Computed values

| formula | case | functional | remark | result |
|---|---|---|---|---|
| corundum-type Ga2O3 | Co replacing Ga (Co_Ga) | r2SCAN with HSE06 band edges | such peaks were too low in GaN; this method missed its lab check on levels | PL peak position for radiative electron capture by the +1 charge state 2.43 eV |
| RhF6* dissociation to RhF5* + F* on CH3/Rh(111) with 6.0 CH3 species/nm² | surface cell area 1.01 nm² | r2SCAN+rVV10//rev-vdW-DF2 | the same calculation in rev-vdW-DF2 missed its lab check on clean surfaces' barriers; the search may have missed a lower arrangement of the layer; the slab's lower magnetic state isn't used | TS energy shift, covered minus clean surface, gas-referenced -0.47 eV |